{"formula": "the reaction Rh(C2H5)* → Rh* + C2H5* on Al/Rh-terminated RhAl(110)", "xc": "RPBE//rev-vdW-DF2", "Ea from the adsorbed reactant [eV]": 1.02}
{"formula": "N2H4(a) → NH2NH(a) + H(a) on the Mo(110) surface with a preadsorbed chlorine density of 8.9 atoms/nm²", "case": "surface cell area 1.12 nm²", "xc": "r2SCAN+rVV10//rev-vdW-DF2", "remark": "the same calculation in rev-vdW-DF2 missed its lab check on clean surfaces' barriers; the layer rearranges into a higher form than its reference, and a lower one may exist; the barrier may be too high, as the path starts above the reactants' lowest state", "Ea from the adsorbed reactant [eV]": 0.93, "ETS − E(separately adsorbed products) [eV]": 1.63}
{"formula": "reaction Ti(N(CH3)2)4* → Ti(CH3NCH2)(N(CH3)2)3* + H* on Si-terminated C49-TiSi2(021) (axes a < c < b)", "xc": "r2SCAN+rVV10//rev-vdW-DF2", "remark": "the same calculation in rev-vdW-DF2 missed its lab check", "Ea from the adsorbed reactant [eV]": 1.10, "TS energy vs. gas-phase reactant [eV]": -0.96}
{"formula": "cyclo[C(CH(CH3)2)CHCHC(CH2)CHCH](ads) → cyclo[C(C(CH3)2)CHCHC(CH2)CHCH](ads) + H(ads) on Ru(0001)", "xc": "r2SCAN+rVV10//rev-vdW-DF2", "remark": "the same calculation in rev-vdW-DF2 missed its lab check", "Ea from the adsorbed reactant [eV]": 0.45}
{"formula": "reaction SiH2Cl2(a) → SiHCl2(a) + H(a) on δ-Ni2Si(100), Ni termination, b < a < c axis convention", "xc": "RPBE//rev-vdW-DF2", "remark": "it probably has a faster way to split", "Ea from the adsorbed reactant [eV]": 0.08, "TS energy vs. gas-phase reactant [eV]": -0.94}
{"formula": "the reaction C2H6* → C2H5* + H* on Si-terminated MnP-type RhSi(011) (axes b < a < c)", "xc": "rev-vdW-DF2", "remark": "this method missed its lab check", "Ea from the adsorbed reactant [eV]": 1.12, "TS energy vs. gas-phase reactant [eV]": 0.86}
{"formula": "HCHO* dissociation to HCO* + H* at the (211) surface of rhodium", "xc": "rev-vdW-DF2", "remark": "this method missed its lab check", "Ea from the adsorbed reactant [eV]": 0.19, "TS energy vs. gas-phase reactant [eV]": -1.25}
{"formula": "H–N bond scission of NH* to H* + N* over the Ni/Si termination of NiSi(111)", "xc": "r2SCAN+rVV10//rev-vdW-DF2", "remark": "the same calculation in rev-vdW-DF2 missed its lab check", "Ea from the adsorbed reactant [eV]": 1.58}
{"formula": "the reaction HCHO* → HCO* + H* on Ir(111) precovered with 1.9 (MeCp) per nm²", "case": "1.61 nm² cell", "xc": "rev-vdW-DF2", "remark": "this method missed its lab check on clean surfaces' barriers; the saddle is mainly another motion than the bond's breaking", "Ea from the adsorbed reactant [eV]": 0.14, "ETS − E(separately adsorbed products) [eV]": 0.69}
{"formula": "Al(CH3)3* → Al(CH3)2* + CH3* on the Al/Sc-terminated Al3Sc(111) surface with 16.4 preadsorbed Al atoms/nm²", "case": "surface cell area 1.16 nm²", "xc": "RPBE//rev-vdW-DF2", "remark": "the surface itself rearranges; an adsorbed state may be short-lived; only an estimate, as no saddle converged; the top lies below the separated reactants or products", "Ea from the adsorbed reactant [eV]": -0.02}
{"formula": "the reaction CH2OH* → CHOH* + H* on Al-terminated RuAl(100)", "xc": "rev-vdW-DF2", "remark": "this method missed its lab check", "Ea from the adsorbed reactant [eV]": 1.95}
{"formula": "reaction CH3N* → CH3* + N* on Si-terminated ZrSi2(021) (axes c < a < b)", "xc": "r2SCAN+rVV10//rev-vdW-DF2", "remark": "the same calculation in rev-vdW-DF2 missed its lab check", "Ea from the adsorbed reactant [eV]": 2.21}
{"formula": "Al(CH3)2F(ads) → Al(CH3)F(ads) + CH3(ads) on mixed-terminated (Al/Ni) NiAl(110)", "xc": "optB88-vdW//rev-vdW-DF2", "remark": "the same calculation in rev-vdW-DF2 missed its lab check", "Ea from the adsorbed reactant [eV]": 0.29, "TS energy vs. gas-phase reactant [eV]": -1.06}
{"formula": "SiH3SiH(a) → SiH3(a) + SiH(a) at the Si-terminated NiSi2(111) surface", "xc": "rev-vdW-DF2", "remark": "this method missed its lab check", "Ea from the adsorbed reactant [eV]": 0.31}
{"formula": "decomposition of MoNI* to MoI* + N* on the Mo/N-terminated (001) surface of β-Mo2N", "xc": "r2SCAN+rVV10//rev-vdW-DF2", "remark": "the same calculation in rev-vdW-DF2 missed its lab check; the barrier may be far too high, as the path may not begin at the reactant's lowest pose", "Ea from the adsorbed reactant [eV]": 1.33}
{"formula": "reaction COOH* → CO* + OH* on Mo/Si-terminated tetragonal MoSi2(110)", "xc": "r2SCAN+rVV10//rev-vdW-DF2", "remark": "the same calculation in rev-vdW-DF2 missed its lab check", "Ea from the adsorbed reactant [eV]": 0.67}
{"formula": "SiCl3CH2CHCH2(a) → CH2CHCH2(a) + SiCl3(a) at the Si-terminated CoSi2(111) surface", "xc": "r2SCAN+rVV10//rev-vdW-DF2", "remark": "the same calculation in rev-vdW-DF2 missed its lab check", "Ea from the adsorbed reactant [eV]": 1.62, "TS energy vs. gas-phase reactant [eV]": 0.75}
{"formula": "reaction Ti(CH3CH(CH3)O)4(NH3)* → Ti(CH3CH(CH3)OH)(CH3CH(CH3)O)3(NH2)* on N/Ti-terminated TiN(100)", "xc": "r2SCAN+rVV10//rev-vdW-DF2", "remark": "the same calculation in rev-vdW-DF2 missed its lab check; only an estimate, as no saddle converged", "Ea from the adsorbed reactant [eV]": 1.38}
{"formula": "reaction Pt(CH3)(cod)* → Pt(cod)* + CH3* on Si-terminated PtSi(011) (axes b < a < c)", "case": "cod: 1,5-cyclooctadiene", "xc": "RPBE//rev-vdW-DF2", "Ea from the adsorbed reactant [eV]": 0.41}
{"formula": "Ta(CH3)2NCl2* decomposition to Ta(CH3)NCl2* and CH3* over the N-terminated (10-11) facet of epsilon-TaN", "xc": "rev-vdW-DF2", "remark": "this method missed its lab check", "Ea from the adsorbed reactant [eV]": 0.37}
{"formula": "Al(CH3)3(a) → Al(CH3)2(a) + CH3(a) at the Al-terminated Al3Ta(110) surface", "xc": "r2SCAN+rVV10//rev-vdW-DF2", "remark": "the same calculation in rev-vdW-DF2 missed its lab check; the saddle is mainly another motion than the bond's breaking", "Ea from the adsorbed reactant [eV]": 0.38, "TS energy vs. gas-phase reactant [eV]": -1.01}
{"formula": "the reaction CH3CCHC(CH3)O* → CH3CCHCCH3* + O* on Co/Si-terminated CoSi(100)", "xc": "rev-vdW-DF2", "remark": "this method missed its lab check", "Ea from the adsorbed reactant [eV]": 0.56}
{"formula": "surface decomposition of CHNH2* to CNH2* + H* on the Si termination of NbSi2(10-12)", "xc": "r2SCAN+rVV10//rev-vdW-DF2", "remark": "the same calculation in rev-vdW-DF2 missed its lab check; the surface itself rearranges", "Ea from the adsorbed reactant [eV]": 0.82}
{"formula": "reaction Al(dmap)Cl* → AlCl* + dmap* on Al-terminated θ-CuAl2(001)", "case": "dmap: 1-dimethylamino-2-propoxide", "xc": "r2SCAN+rVV10//rev-vdW-DF2", "remark": "the same calculation in rev-vdW-DF2 missed its lab check; DFT didn't follow the whole path", "Ea from the adsorbed reactant [eV]": 1.16}
{"formula": "reaction CuO(hfac)* → Cu(hfac)* + O* on Cu(111)", "case": "hfac: hexafluoroacetylacetonate", "xc": "r2SCAN+rVV10//rev-vdW-DF2", "remark": "the same calculation in rev-vdW-DF2 missed its lab check", "Ea from the adsorbed reactant [eV]": 0.49}
{"formula": "surface decomposition of MoF5* to MoF4* + F* on the Si termination of Mo5Si3(110)", "xc": "optB88-vdW//rev-vdW-DF2", "remark": "the same calculation in rev-vdW-DF2 missed its lab check; it probably has a faster way to split", "Ea from the adsorbed reactant [eV]": 0.04, "TS energy vs. gas-phase reactant [eV]": -2.67}
{"formula": "Cp ligand loss from Al(N(CH3)2)(Cp)* to give Al(N(CH3)2)* and adsorbed Cp on Al/Co-terminated CoAl(110)", "xc": "rev-vdW-DF2", "remark": "this method missed its lab check", "Ea from the adsorbed reactant [eV]": 0.41}
{"formula": "P2_ad → 2 P_ad step on the Si-terminated IrSi(011) slab (bulk cell with b < a < c)", "xc": "rev-vdW-DF2", "remark": "this method missed its lab check", "Ea from the adsorbed reactant [eV]": 0.84}